Simulation summary

At the r2SCAN with the gap of HSE06, with independent particles level, trigonal Co1 Hf2 Mg1 Ni2 Sb3 in P3m1 (gap: HSE06, wavelength: 365, period: 100, width: 30, height: 100) shows a film RI at 365 nm of 3.90 and a thin-film extinction coefficient (k) at λ = 365 nm of 2.43. At the r2SCAN with the gap of HSE06, with independent particles level, orthorhombic Al1 As1 Ge2 In2 Li2 in Imm2 (gap: HSE06, wavelength: 365, period: 100, width: 30, height: 150) shows a film RI at 365 nm of 4.09 and a thin-film extinction coefficient (k) at λ = 365 nm of 2.42. According to r2SCAN+U, with independent particles, VO₂(M1) in P2₁/c (gap: own, wavelength: 365, period: 100, width: 30, height: 150) has a film RI at 365 nm of 3.32 and a thin-film extinction coefficient (k) at λ = 365 nm of 1.32. At the r2SCAN, with independent particles level, La6Al6Sn36Sb11 in P-3m1 (gap: HSE06, wavelength: 365, period: 100, width: 30, height: 150) shows a film RI at 365 nm of 3.58 and a thin-film extinction coefficient (k) at λ = 365 nm of 2.97. According to r2SCAN with the gap of HSE06, with independent particles, AgSi2P3 in Cmc21 (gap: HSE06, wavelength: 365, period: 100, width: 30, height: 150) has a film RI at 365 nm of 3.29 and a thin-film extinction coefficient (k) at λ = 365 nm of 2.77. According to r2SCAN+rVV10 with the gap of G0W0 from r2SCAN, with independent particles, 2H-MoS₂ in P6₃/mmc (gap: G0W0, wavelength: 365, period: 100, width: 30, height: 150) has a film RI at 365 nm of 3.68 and a thin-film extinction coefficient (k) at λ = 365 nm of 2.40. According to PBEsol, with independent particles, Sc4MgHfOs4 in P4/m (gap: HSE06, wavelength: 365, period: 100, width: 30, height: 150) has a film RI at 365 nm of 3.34 and a thin-film extinction coefficient (k) at λ = 365 nm of 3.02. At the r2SCAN, with independent particles level, tetragonal Ni1 Re4 Ta5 in P4/m (gap: HSE06, wavelength: 365, period: 100, width: 30, height: 150) shows a film RI at 365 nm of 3.58 and a thin-film extinction coefficient (k) at λ = 365 nm of 3.03. At the r2SCAN+rVV10, with independent particles level, monoclinic Ag2 Mo2 Nb1 Te6 in C2/m (gap: HSE06, wavelength: 365, period: 100, width: 30, height: 150) shows a film RI at 365 nm of 3.55 and a thin-film extinction coefficient (k) at λ = 365 nm of 2.10. At the r2SCAN, with independent particles level, tetragonal Fe10 Hf2 S4 Sb11 Sr4 Ta9 in I4̄m2 (gap: HSE06, wavelength: 365, period: 100, width: 30, height: 150) shows a film RI at 365 nm of 2.97 and a thin-film extinction coefficient (k) at λ = 365 nm of 2.43. According to r2SCAN+rVV10 with the gap of HSE06, with independent particles, monoclinic ordered Hg₀.₅Cd₀.₅AsP in C2 (gap: HSE06, wavelength: 365, period: 100, width: 27, height: 150) has a film RI at 365 nm of 3.83 and a thin-film extinction coefficient (k) at λ = 365 nm of 2.66. At the PBEsol, with independent particles level, orthorhombic Al1 Re6 Ti3 in Amm2 (gap: HSE06, wavelength: 365, period: 100, width: 30, height: 150) shows a film RI at 365 nm of 3.94 and a thin-film extinction coefficient (k) at λ = 365 nm of 3.79.